Relaxed structures from a DFT study of the gas-phase abstraction Mo((CH3)3CN)2(N(CH3)2)2 + CH3 → Mo(CH3C(CH2)(CH3)N)((CH3)3CN)(N(CH3)2)2 + CH4

They can include metastable forms and fragments. Learned potentials proposed many of the starting structures.

The reactants' complex (13 C, 33 H, 1 Mo and 4 N atoms, doublet), relaxed in ωB97X-D3(BJ):
51
pbc="F F F"
Mo -0.127 -0.884 -0.226
C -2.43 2.013 -1.809
H -2.637 3 -2.255
H -2.865 1.988 -0.798
H -2.924 1.242 -2.421
C -0.917 1.753 -1.739
C -0.307 1.751 -3.148
H 0.772 1.534 -3.095
H -0.782 0.978 -3.772
H -0.446 2.729 -3.636
C -0.241 2.817 -0.866
H 0.84 2.622 -0.796
H -0.388 3.822 -1.291
H -0.665 2.799 0.15
N -0.719 0.443 -1.165
C 3.217 0.765 0.435
H 3.628 -0.054 -0.175
H 2.685 1.457 -0.235
H 4.052 1.305 0.909
C 2.256 0.207 1.494
C 2.994 -0.78 2.411
H 3.818 -0.279 2.944
H 2.302 -1.202 3.156
H 3.414 -1.61 1.821
C 1.644 1.344 2.324
H 0.933 0.938 3.061
H 2.429 1.899 2.863
H 1.102 2.043 1.673
N 1.195 -0.512 0.827
C 1.558 -3.187 -1.181
H 1.933 -3.034 -0.16
H 1.208 -4.235 -1.265
H 2.407 -3.063 -1.884
N 0.492 -2.251 -1.479
C -0.012 -2.393 -2.831
H 0.795 -2.245 -3.576
H -0.437 -3.402 -2.997
H -0.8 -1.654 -3.029
C -2.998 -1.394 0.507
H -3.087 -0.904 -0.473
H -3.472 -2.392 0.438
H -3.578 -0.801 1.242
N -1.606 -1.497 0.901
C -1.441 -2.081 2.218
H -0.378 -2.12 2.491
H -1.844 -3.112 2.255
H -1.975 -1.487 2.986
C -2.151 1.776 2.302
H -3.199 2.042 2.147
H -1.52 2.413 2.926
H -1.732 0.887 1.824
